First-principles data

1. ScSb3Se2Te4, neutral Te-on-Se antisite (3-fold site) in a sheet, 20-atom cell: revPBE (remark: doubtful) electron affinity 3.8 eV
2. W₂Re₂S₄Te₃Se in #6: r2SCAN+rVV10 (remark: doubtful: it includes the strain energy of another functional's geometry) E_form -0.3 eV per atom